At the DFT (r2SCAN) level, the (11-2) surface of NaCaSiTe3 (C2/m, monoclinic) (remark: perhaps lowered by a distortion) shows an E_surf of 0.36 J m-2.
According to an optimally tuned hybrid (PBE-based, with a spin-orbit correction), NbO(AsO4) (P4/n) has a calculated energy difference ΔE_g between the smallest direct and fundamental band gaps using the optimally tuned (OT) hybrid of 0.22 eV.